Calculated properties

| compound | system | method | remark | result |
|---|---|---|---|---|
| amorphous Si3N4 surface with 4.3 NH2 and 4.3 NH groups per nm² | O atom (in a molecule with no bond to the surface; bonded to H and C; donating an H bond to N) of intact adsorbed iPrOH, θ = 0.86 nm⁻² | HSE06 ΔSCF on r2SCAN+rVV10 geometries | its lab check passed, but had no case like this; one small patch, and a learned potential made the glass; the surface is metastable, as it has a lower form | binding energy Eb of the oxygen 1s level with respect to the vacuum level of the surface without adsorbates (calibrated to one measured line) 536.19 eV |
| amorphous Si2N2O with 1.7 NH2, 3.4 OH and 3.4 NH per nm² | etch step (*N)(*O)2Si(NH2) + HF(g) + HF(g) → (*O)2SiF(NH2) + *NH + HF(g) (HF breaking the Si-N back bond, with a second HF as the proton's relay), at the Si that starts bonded to O at 1.63, O at 1.64, N at 1.71 and N at 1.72 Å, whose 1.72 Å bond breaks, 1.18 nm² cell | rev-vdW-DF2//r2SCAN+rVV10 | r2SCAN+rVV10 missed its lab check on barriers; a higher saddle may lie on the way; its edge-sharing tetrahedra may be unusually reactive; one patch of a glass that a learned potential made; one site of one small amorphous model; the saddle covers only part of the step; the surface is metastable, as it has a lower form | activation energy from the adsorbed state 1.10 eV; saddle-point energy relative to the separated-reactant asymptote -0.62 eV; ΔE‡_rev (from an intermediate) 0.65 eV; overall activation energy (maximum energy rise from any state to any later state, desorption included) 1.28 eV |
| adsorbed Si2H6 on rutile TiO2(110) after fluorination to 5.2 terminal plus 5.2 bridging F per nm² | coverage 0.87 × 10¹⁴ cm⁻², molecular state | HSE06-D3//r2SCAN+rVV10 | not checked against measurements; depends on the slab's thickness; the surface is metastable, as it has a lower form; at best metastable, as a reacted form is lower in r2SCAN+rVV10 | adsorption energy, defined as E(adsorbate/surface) − E(surface) − E(free adsorbate) -0.40 eV |
| substitutional germanium on an tantalum site in a-TaB2 | averaged over sites | RPBE on r2SCAN geometries | not checked against measurements; a learned potential made the glass; some hops end in hardly any well; only 2 sites gave a value; sites were chosen for an easy hop of the host's atom | Ea(vacancy hop) − Ea(Ta self-hop), from barrier difference minus vacancy binding -2.02 eV |
| reaction Ir(hfac)(CO)2(g) + 1/2 BH3(g) → Ir(s) + 1/2 BH2OC(CF3)(CHC(CF3)(O))(g) + 1/2 Hhfac(g) + 2 CO(g) | Hhfac: hexafluoroacetylacetone (enol), hfac: hexafluoroacetylacetonate | r2SCAN+rVV10//rev-vdW-DF2 | this method missed its lab check, putting depositions too far uphill | ΔE_elec of reaction 0.39 eV; free energy change of the reaction at 200 °C, 1 bar of each gas -0.74 eV; free energy change of the reaction at 300 °C, 1 bar of each gas -0.96 eV; free energy change of the reaction at 400 °C, 1 bar of each gas -1.18 eV |
| the reaction CO2* → CO* + O* on Al/Cu-terminated θ-CuAl2(101) | - | RPBE//rev-vdW-DF2 | not checked against measurements | ΔE_rxn (species adsorbed separately) -0.48 eV |
| m-HfO2(-111) surface, modified from bare by replacing O with 2 Cl (3.1 nm⁻²) | recoil ejection of Hf from the surface, kick along the outward normal to the Hf atom, which has 4 Hf-O and 2 Hf-Cl bonds to the surface and lies 2.33 Å below the highest atom, 1.31 nm² cell at 0 K, one trajectory after a recoil of 21.91 eV, the departing fragment being the kicked atoms with any ligands that hung on them, less any that have broken away | r2SCAN molecular dynamics | may be off, as the trajectory didn't conserve energy well | total on-site magnetic moment of the departing fragment's atoms at 10.52 fs 0.00 Bohr magnetons; total on-site magnetic moment of the departing fragment's atoms at 22.73 fs 0.00 Bohr magnetons; total on-site magnetic moment of the departing fragment's atoms at 36.5 fs 0.00 Bohr magnetons; total on-site magnetic moment of the departing fragment's atoms at 49.27 fs 0.00 Bohr magnetons; total on-site magnetic moment of the departing fragment's atoms at 67.8 fs 0.00 Bohr magnetons; total on-site magnetic moment of the departing fragment's atoms at 89.2 fs 0.00 Bohr magnetons |
| initially bare α-Al2O3(0001), then modified (O replaced by 2 F: 10.2 per nm²) | recoil ejection of AlF from the surface, kick along the outward normal to the group AlF as a whole with ligands that it shared with its neighbours, which has 1 Al-O, 3 Al-F and 1 F-Al bonds to the surface and whose Al lies 2.74 Å below the highest atom, 1.37 nm² cell at 0 K, one trajectory after a recoil of 19.17 eV, the departing fragment being the kicked atoms with any ligands that hung on them, less any that have broken away | r2SCAN molecular dynamics | - | rise of the departing fragment at a time of 6.04 fs 0.53 Å; rise of the departing fragment at a time of 12.22 fs 1.03 Å; rise of the departing fragment at a time of 18.79 fs 1.51 Å; rise of the departing fragment at a time of 26.94 fs 2.02 Å; rise of the departing fragment at a time of 37.43 fs 2.54 Å; rise of the departing fragment at a time of 51.76 fs 3.01 Å |